{"compound": "ZnAgIn2Al6", "space_group": "Amm2, No. 38", "method": "HSEsol", "K_0 [GPa]": 69}
{"compound": "Ba2MnZn2Sb2O2", "space_group": "I4/mmm", "method": "GGA-PBEsol", "K_0 [GPa]": 61}
{"compound": "Ti2RuSi2", "space_group": "Immm", "method": "PET-OMat-S (machine-learned potential)", "K_0 [GPa]": 171}
{"compound": "BeZn3S2Se2", "space_group": "Cmm2, No. 35", "method": "PET-OMat-S (machine-learned potential)", "K_0 [GPa]": 66}
{"compound": "ordered BaZnGe0.5Sn0.5", "space_group": "P-6m2, No. 187", "method": "MACE-MPA-0 (machine-learned potential)", "K_0 [GPa]": 39}
{"compound": "Sb2S2Se", "space_group": "Pnnm", "method": "PET-OMat-S (machine-learned potential)", "K_0 [GPa]": 28}
{"compound": "Ca2SeH2", "space_group": "P-3m1", "method": "BEEF-vdW", "K_0 [GPa]": 41}
{"compound": "TiCuIn", "space_group": "P6_3/mmc, No. 194", "method": "HSE", "K_0 [GPa]": 113}
{"compound": "Sc3Al2N5", "space_group": "I4/mmm", "method": "PET-OMAD-S (machine-learned potential)", "K_0 [GPa]": 211}
{"compound": "Mg3Rh2Cu", "space_group": "P4/mmm", "method": "vdW-DF2", "K_0 [GPa]": 84}
{"compound": "MgSnSbBi", "space_group": "R3m, No. 160", "method": "PET-OMat-S (machine-learned potential)", "K_0 [GPa]": 30}
{"compound": "Au2Ag3", "space_group": "R-3m", "method": "GGA-PBEsol", "K_0 [GPa]": 143}
{"compound": "Pd5PtAg2", "space_group": "Immm, No. 71", "method": "GGA-PBEsol", "K_0 [GPa]": 192}
{"compound": "ordered Al0.25In0.75P", "space_group": "Cm, No. 8", "method": "GGA-PBEsol", "K_0 [GPa]": 71}
{"compound": "Ca4Cd4Si3Ge", "space_group": "I4mm", "method": "PET-OMat-S (machine-learned potential)", "K_0 [GPa]": 49}
{"compound": "WMoCuAl9", "space_group": "P312, No. 149", "method": "GGA-PBEsol", "K_0 [GPa]": 132}
{"compound": "Pt7Ni", "space_group": "Fm-3m, No. 225", "method": "HSE", "K_0 [GPa]": 279}
{"compound": "SnRuGe", "space_group": "F-43m", "method": "AM05", "K_0 [GPa]": 132}
{"compound": "CaCoGeSi2", "space_group": "I4mm", "method": "HSE", "K_0 [GPa]": 108}
{"compound": "ordered AgGa0.5Al0.5O2", "space_group": "P-3m1, No. 164", "method": "PET-MAD-S 1.6 (machine-learned potential)", "K_0 [GPa]": 156}
{"compound": "CuAu-ordered AgInSe2", "experiment": "AgInSe2 (chalcopyrite, I-42d): bulk modulus = 42 GPa", "method": "GGA-PBEsol", "K_0 [GPa]": 54}
{"compound": "Hg3Zn4Te7", "space_group": "I-4m2, No. 119", "method": "GGA-PBEsol", "K_0 [GPa]": 46}
{"compound": "PdAuCu2", "space_group": "R3m, No. 160", "method": "GGA-PBEsol", "K_0 [GPa]": 177}
{"compound": "TaW2N3", "space_group": "R32, No. 155", "method": "GGA-PBEsol", "K_0 [GPa]": 390}
{"compound": "GaAl3InBAs6", "space_group": "Cm, No. 8", "method": "GGA-PBEsol", "K_0 [GPa]": 72}
{"compound": "Sr3Lu2O5Te", "space_group": "P4/mmm, No. 123", "method": "SevenNet-l3i5 (machine-learned potential)", "K_0 [GPa]": 79}
{"compound": "Ba2SrNiO4", "space_group": "C2/c, No. 15", "method": "PET-OMat-S (machine-learned potential)", "K_0 [GPa]": 73}
{"compound": "GaSc2Al3N6", "space_group": "P3m1", "method": "GGA-PBEsol", "K_0 [GPa]": 236}
{"compound": "CrAg3Te4", "space_group": "P-43m, No. 215", "method": "PET-OMat-S (machine-learned potential)", "K_0 [GPa]": 23}
{"compound": "wurtzite AlAs", "experiment": "AlAs (zincblende, F-43m): bulk modulus = 77 GPa", "method": "r²SCAN", "K_0 [GPa]": 76}
{"compound": "In4AsBi3", "space_group": "R3m, No. 160", "method": "GGA-PBEsol", "K_0 [GPa]": 39}
{"compound": "YScGaN3", "space_group": "P3m1, No. 156", "method": "GGA-PBEsol", "K_0 [GPa]": 195}